DFT results

Within DFT (r2SCAN), the Ru (31-40) grain boundary is found to have an E_GB of 1.942 J/m2, a grain boundary expansion of 0.315 angstrom and a specific resistance of 0.714 fΩ m².

Within r²SCAN (on a learned potential's structure, coarse mesh), a Σ13(134) grain boundary in Mo is found to have an E_GB of 1.988 J/m2.